Q: What does TPSS give for Co4NiSi10 in R-3m?
A: The average DOS within approximately ±0.4 eV of the Fermi level is 0.267 states/eV per atom.